compound & space group & system & functional & result \\
\hline
ordered Mg$_{0.25}$Cd$_{0.5}$Hg$_{0.25}$Se & I$\bar{4}$2m & +2.4% (001) biaxial strain & LDA & calculated direct gap E$_{g}$,dir 0.434 eV \\
CoIr3Sb4Te4 & R3 & -1.2% biaxial strain in the (0001) plane & HSE03 & calculated direct gap E$_{g}$,dir 1.217 eV \\
ordered MgS$_{0.5}$Se$_{0.5}$ & P$\bar{4}$m2 & - & rSCAN & calculated direct gap E$_{g}$,dir 3.434 eV \\
ordered Sn$_{0.5}$Ge$_{0.5}$O$_{2}$ & Pmmm & ε_[100] = +4.5%, uniaxial & HSE & calculated direct gap E$_{g}$,dir 2.441 eV; strain energy 22.29 meV atom⁻¹; uniaxial normal stress (compression negative) 14.38 GPa \\
BaMg$_{2}$P$_{2}$ & Fddd & - & GGA-PBEsol & calculated direct gap E$_{g}$,dir 0.914 eV \\
InAlPAs & P3m1 & at 1 GPa & HSE & calculated direct gap E$_{g}$,dir 2.122 eV \\
NaGaPbO$_{4}$ & I$\bar{4}$ & at the lattice parameters of NaGaGeO$_{4}$ & MS0 & calculated direct gap E$_{g}$,dir 1.843 eV \\
ordered ZnS$_{0.4}$Te$_{0.6}$ & Imm2 & - & HSE & calculated direct gap E$_{g}$,dir 1.857 eV \\